DFT results

| crystal | symmetry | method | R(450 nm) [%] | R(550 nm) [%] | R(633 nm) [%] | R(650 nm) [%] |
|---|---|---|---|---|---|---|
| Rh2In2Ga | P4/mbm | r²SCAN | 38 | 44 | 50 | 50 |
| VRhPtZn | #99 | r²SCAN | 57 | 61 | 63 | 63 |
| SrAgGa<sub>3</sub> | #63 | r²SCAN | 53 | 57 | 61 | 62 |
| Sc2ZrRh5B2 | P4/mbm | r²SCAN | 45 | 45 | 46 | 46 |
| Pd<sub>8</sub>Ga<sub>2</sub>Sn | #12 | r²SCAN | 51 | 57 | 60 | 60 |
| Rh<sub>4</sub>SnSb<sub>3</sub> | #6 | r²SCAN | 46 | 51 | 53 | 53 |
| Co<sub>2</sub>FeAl | #123 | r²SCAN | 52 | 60 | 55 | 53 |
| Y<sub>2</sub>Pd<sub>3</sub>GaAl<sub>4</sub> | #115 | r²SCAN | 44 | 52 | 66 | 68 |
| Sc<sub>4</sub>RuPd<sub>3</sub> | #123 | r²SCAN | 33 | 44 | 55 | 56 |
| Mg<sub>2</sub>In<sub>3</sub>Ga<sub>4</sub> | #2 | r²SCAN | 82 | 82 | 81 | 81 |
| Sc<sub>4</sub>AuZn<sub>3</sub> | #123 | r²SCAN | 43 | 45 | 47 | 48 |
| MgAuAl | #189 | r²SCAN | 64 | 77 | 81 | 82 |